Computed values

Within r²SCAN+SOC, SrPtIn (space group Pnma) (r2SCAN-optimized geometry with lattice parameters b < a < c) is found to have a mean Fermi velocity of 5.25 ×10⁵ m/s.